{"formula": "ZrTiO4", "sg": "C2/m, monoclinic", "xc": "DFT (PBEsol)", "lowest q = 0 optical phonon frequency ν_opt (minus sign if imaginary) [cm^-1]": 105.8}
{"formula": "GeSnO3", "sg": "Amm2", "xc": "optB88-vdW", "lowest q = 0 optical phonon frequency ν_opt (minus sign if imaginary) [cm^-1]": -207.3}
{"formula": "cubic HgF2", "xc": "PET-OMAD-S (machine-learned potential)", "lowest q = 0 optical phonon frequency ν_opt (minus sign if imaginary) [cm^-1]": 181.6}
{"formula": "AlSb", "case": "freestanding sheet, uniaxially strained in-plane by -1.5%, normal to a shortest lattice vector", "xc": "DFT (PBEsol)", "lowest q = 0 optical phonon frequency ν_opt (minus sign if imaginary) [cm^-1]": 52.02}